{"formula": "CuSBr", "sg": "P21/c", "xc": "r2SCAN+D4", "density ρ [g/cm3]": 4.06, "E_hull (compound itself excluded from the hull) [meV atom⁻¹]": 142}
{"formula": "In2NbTi", "sg": "P4/mmm", "xc": "r2SCAN", "shear elastic modulus [GPa]": 59, "Young's modulus E [GPa]": 153}
{"formula": "CrTiO3", "sg": "R-3", "xc": "r2SCAN linear response", "Curie-Weiss temperature from linear response [K]": -147}
{"formula": "NaCuFe2O4", "sg": "C2", "xc": "r2SCAN", "net spin moment [μB per atom]": 0.0}
{"formula": "V3O2", "sg": "P4/nmm", "xc": "r2SCAN", "mean atomic volume [Å3/atom]": 10}
{"formula": "SnSc2Rb2Se5", "sg": "P21/m", "case": "compare: mixture", "xc": "RPBE", "V0 (RPBE) [Å3/atom]": 34.66, "ΔEf (RPBE) [eV atom⁻¹]": -1.306}
{"formula": "TiMnF8", "sg": "Imm2", "xc": "r2SCAN+U", "remark": "the magnetic order is undecided", "largest site-resolved magnetic moment [μ_B]": 2.40, "Js [T]": 0.00, "E(lowest non-FM order) − E(FM) [meV per magnetic atom]": 0.0}
{"formula": "AgCu3SiS4", "sg": "P-43m", "xc": "PBE", "density ρ [g/cm3]": 4.70, "E_hull (compound itself excluded from the hull) [meV atom⁻¹]": 164, "E_coh per atom [eV atom⁻¹]": 3.53, "electronic density of states at the Fermi level N(EF) [per eV per atom]": 0.08}